(0001)-oriented β-Si3N4 with surface concentrations of 6.0 × 10¹⁴ NH2/cm² and 6.0 × 10¹⁴ NH/cm², Zr atom (in Cl3Zr; bonded to 3 Cl, and to 4 N of the surface) of the adsorbed product of the step N-H* + ZrCl4 → N-ZrCl3* + HCl, surface concentration Γ = 0.67 nm⁻² / r²SCAN ΔSCF on r²SCAN+rVV10 geometries (remark: not checked against measurements; the product may have lower forms; less sure for a transition metal in a compound) / Zr 3d5/2 initial-state shift vs. Zr bound to 4 Cl in ZrCl4(g) -2.45 eV
bare a-InGaZnO4 surface, Zr atom (in C9H17N2Zr; bonded to 2 N and 5 C, and to O of the surface) of reacted ZrCp(NMe2)3 (split into C9H17N2Zr (on O and Zn) and C2H6N (on Ga)), surface concentration Γ = 0.86 nm⁻² / r²SCAN ΔSCF on r²SCAN+rVV10 geometries (remark: not checked against measurements; one small patch, and a learned potential made the glass; other products may be lower; less sure for a transition metal in a compound) / initial-state part of the Zr 3d5/2 shift (relative to Zr bonded to 3 N and 5 C in gaseous ZrCp(NMe2)3) 2.88 eV